First-principles data

formula; functional; remark; Br–Si distance in the transition state, breaking bond [Å]; magnitude of the TS imaginary frequency with the slab atoms held fixed [cm-1]; total net Bader charge of the adsorbed species in the TS geometry [e]; change in forward activation energy on including zero-point energy [eV]
the reaction SiBr4* → SiBr3* + Br* on Si-terminated C49-TiSi2(021) (axes a < c < b); rev-vdW-DF2; -; 2.67; 38; -0.53; -0.03
the reaction SiBrI3* → SiI3* + Br* on Si-terminated tetragonal WSi2(112); rev-vdW-DF2; "the barrier may be far too high, as the path may not begin at the reactant's lowest pose; the saddle is mainly another motion than the bond's breaking; further bonds break past the saddle"; 2.41; 29; -0.85; 0.00
Br atom transfer from adsorbed SiBrI3 to the Si-terminated (112) surface of tetragonal MoSi2, leaving SiI3*; rev-vdW-DF2; -; 2.37; 44; -0.29; -0.02